crystal	symmetry	case	functional	P off-centering distance d_off [Å]
4H-SiC	P63mc, No. 186	P on the Si site (P(Si)), 4H polytype, quasi-cubic (k) Si site, charge +1	DFT-r2SCAN	0.00